Simulation summary

orthorhombic TaTiGe2Si2 in Amm2 | DFT (PBEsol) | energy of formation: -0.38 eV/atom
orthorhombic AuAg in Pmmn | r2SCAN meta-GGA | volume: 17.5 Å³/atom
hexagonal ZrSiC2 in P6_3mc | r2SCAN meta-GGA | mean electron mass: 0.25 m_e
LiTiIrSn in F-43m | DFT (PBEsol) | elastic constant C44: 101.2 GPa | Poisson's ratio (Hill average): 0.298 | longitudinal speed of sound in a polycrystal: 5.053 km/s | transverse speed of sound in a polycrystal: 2.712 km/s | elastic Debye temperature: 364.0 K
MgIn2SnN4 in I-42m | PET-OMat-S (machine-learned potential) | bulk modulus: 118 GPa
TbOF in P4/nmm | r2SCAN meta-GGA | density of states within about 0.2 eV of the Fermi level: 1.640 states/eV per atom | spin polarisation near the Fermi level: -100 % | largest spin moment on one atom: 5.903 μB
Cs2ThBr5I in I4mm, +1.6% uniaxial strain along [100], other dimensions held | r2SCAN meta-GGA (remark: without LO-TO splitting) | top optical phonon: 187 cm-1
Sc2Co3Ga in R-3m | DFT-LDA | lowest optical phonon at the zone centre (negative if imaginary): 105.8 cm⁻¹